r2SCAN predicts that BaYF6 (P-1) has a r2SCAN band gap without spin-orbit coupling of 1.20 eV.

r2SCAN predicts that C$_{12}$H$_{9}$BrO (Cc, no. 9) has a r2SCAN band gap without spin-orbit coupling of 3.60 eV.

r2SCAN predicts that Tl2PbZnF6 (R-3) has a r2SCAN band gap without spin-orbit coupling of 3.78 eV.

r2SCAN gives PaPdKTe$_{3}$ (Cmcm, no. 63) a r2SCAN band gap without spin-orbit coupling of 0.45 eV.